Calculated properties

When ordered Mg0.5Zn0.5O (#15) is calculated with DFT-r2SCAN, the E − E(C2/m ordering) is -0.028 meV per atom.